Calculated properties

According to hybrid DFT (HSE06), NbCo<sub>4</sub>Pt (F-43m) (+1.5% biaxial strain in the (001) plane) has a density of states within about 0.2 eV of the Fermi level of 0.305 states/eV per atom, a spin polarisation near the Fermi level of -53.12 % and a largest spin moment on one atom of 2.101 μB.
According to hybrid DFT (HSE06), WC-type ZrTe (-1.2% uniaxial strain along [11-20]) has a computed band gap of 0.00 eV.
According to AK13, alpha-cristobalite GeO<sub>2</sub> (+0.8% biaxial strain in the (100) plane) has a hole mass (harmonic mean over directions) of 3.597 m_e.
At the r2SCAN+SOC level, ZnWN<sub>2</sub> (P6<sub>3</sub>/mmc) shows a hole mass (harmonic mean over directions) of 0.666 m_e.
At the PET-OMat-S (machine-learned potential) level, Ga<sub>4</sub>BP<sub>5</sub> (R3m) shows a shear modulus (Hill average) of 53.59 GPa, a Young's modulus (Hill average) of 132.7 GPa, an elastic constant C11 of 155.6 GPa, an elastic constant C12 of 48.97 GPa, an elastic constant C13 of 39.78 GPa and an elastic constant C33 of 193.8 GPa.
According to rev-vdW-DF2, GeSc<sub>2</sub>Te<sub>4</sub> (I-4m2) has an energy of formation of -0.83 eV per atom.
According to r2SCAN+D3(BJ), Na2UO4 (Cmmm) has a computed smallest direct gap of 2.283 eV.
At the DFT (r2SCAN) level, In4PSb3 (I-42m) shows a computed smallest direct gap of 0.173 eV.
According to DFT (LDA), In<sub>3</sub>HfRh<sub>8</sub> (P3m1) has a density of states within about 0.4 eV of the Fermi level of 0.899 states/eV per atom.
At the HSE06+D3(BJ) level, CuO<sub>2</sub>F (C222<sub>1</sub>) (-1% biaxial strain in the (001) plane) (remark: doubtful) shows a computed band gap of 0.38 eV.
At the MN15-L level, FeCo<sub>5</sub>Al<sub>4</sub> (P4/mmm) (at 5 GPa) shows a density of states within about 0.2 eV of the Fermi level of 0.295 states/eV per atom, a spin polarisation near the Fermi level of 8.55 % and a largest spin moment on one atom of 3.066 μB.
At the HISS level, Li7In (P-1) (remark: without LO-TO splitting) shows a top optical phonon of 351 cm⁻¹.
According to N12, Ir<sub>2</sub>Ta (Pnma) has an energy of formation of -0.61 eV per atom.
At the DFT (r2SCAN) level, fcc Ar (Fm-3m) shows a computed smallest direct gap of 9.503 eV. Measurements on Ar (Fm-3m) find a band gap of 14.2 eV (fcc).
At the HSE06+D3(BJ) level, InTe<sub>2</sub> (P6<sub>3</sub>/mmc) shows a volume of 28.5 Å³ per atom.
According to MS2, 4H-ZnSe (started as P63mc (form 2)) (remark: doubtful: it includes the strain energy of another functional's geometry) has an energy relative to the P63mc (form 1) structure of 0.840 meV/atom.